First-principles data

* Ge5C3 (space group R3m): PBEsol (remark: without LO-TO splitting) maximum zone-center phonon frequency (no LO-TO splitting) 1007 cm^-1
* Ga3AlPSb3 (space group Cm), -2% isotropic strain within the (010) plane: r2SCAN frequency of the lowest Γ-point optical mode (negative values denote imaginary frequencies) 49.63 cm^-1
* TaCoNiCu (space group Pmmm), cell parameters taken from TaRuNiCu: r2SCAN (remark: without LO-TO splitting) maximum zone-center phonon frequency (no LO-TO splitting) 207 cm^-1
* Pd3Al (space group R-3m): WC N(E) within ~0.4 eV of EF 0.742 states/eV per atom
* ScMnCuPt (space group F-43m): HSE06 V/N 16 Å³/atom
* Pt6Ge2Si (space group P-62m): HSE06 calculated VBM–CBM gap 0.0 eV
* Cs2CdSeS (space group Ima2): HSE06 volumetric mass density 4.343 g cm⁻³, average nearest-neighbor distance 3.021 Å, length of lattice vector a 6.919 Å, cell length b 7.586 Å, cell parameter along the c axis 14.26 Å, average distance between S and its 2 nearest neighbours 2.580 Å
* SnSi2Ge3 (space group Cm), -2% isotropic strain within the (001) plane: PET-OMAD-S (machine-learned potential) V/N 23 Å³/atom
* MgCdSn2Sb4 (space group I-4): r2SCAN calculated minimum direct energy gap 0.346 eV
* Na3WO3F3 (space group R3): AK13 one-third of the trace of the high-frequency dielectric tensor 2.197, n_avg (long-wavelength limit, mean over directions) 1.482, birefringence (ne − no) -0.072
* Sr2MgMoO6 (space group I4/m): HSE06 formation energy -2.7 eV atom⁻¹
* Pb2Cd2S3Se (space group R-3m): HSE06 V/N 24 Å³/atom